InCuSb2 (space group Cmmm) was studied in TM (remark: doubtful), where its average band velocity magnitude at EF equals 8.481 10⁵ m/s.